Simulation summary

We ran rMS-RPBEl on MgCuGaSe₃ (Cm, no. 8) and found that its electron band mass is 0.12 m₀.
We ran PBEsol on ZnCN₂ (I4̄m2, no. 119) and found that its electron band mass is 0.67 m₀.
When Mg5HgSe4Te2 (P3m1) is calculated with PBEsol, the electron band mass is 0.11 m₀.
When AlSiS₃ (C2/m, no. 12) is calculated with LMBJ, the electron band mass is 0.48 m₀.
When Mg₄HfSnO₈ (F4̄3m, no. 216) is calculated with MGGAC, the electron band mass is 0.37 m₀.
When Ba₂Al₃GaTe₈ (P4̄2m, no. 111) is calculated with r2SCAN, the electron band mass is 0.32 m₀.
When ScSbO₃ (R3m, no. 160) is calculated with r2SCAN, the electron band mass is 0.61 m₀.
We ran HSEsol on Mg₄SSeTe₂ (Cm, no. 8) and found that its electron band mass is 0.22 m₀.
We ran r2SCAN on MgHgZnCdTe₄ (Cm, no. 8) and found that its electron band mass is 0.10 m₀.
We ran r2SCAN+D4 on CdAgCl3 (P-31m) and found that its electron band mass is 0.35 m₀.
We ran r2SCAN on MgHg₃ZnS₅ (R3m, no. 160) and found that its electron band mass is 0.09 m₀.
When Ba₂CaB₂O₆ (R3̄m, no. 166) is calculated with PBEsol, the electron band mass is 0.50 m₀.